Computed values

## GeSi2C2 (R3m), at 1.5 GPa
rev-vdW-DF2 results
dilatation ΔV/V: -2.468 %

## HfSn3O8 (P-4m2), at 16 GPa
GGA-PBE results
dilatation ΔV/V: -8.434 %

## PbHgS2 (R-3m), at 8 GPa
DFT-LDA results
dilatation ΔV/V: -8.270 %

## PtNi3Al4 (R3), at 1.5 GPa
GGA-PBEsol results
dilatation ΔV/V: -0.844 %

## Cs2NaLaCl6 (P4/mmm), at 4 GPa
r²SCAN results
dilatation ΔV/V: -12.77 %

## In2GaAlO6 (P-6m2), at 2 GPa
DFT-LDA results
dilatation ΔV/V: -0.941 %

## PbCdSeTe (R3m), at 4 GPa
GGA-PBE results
dilatation ΔV/V: -6.870 %

## InAl4Sb5 (R3m), at 2 GPa
r²SCAN results
dilatation ΔV/V: -3.414 %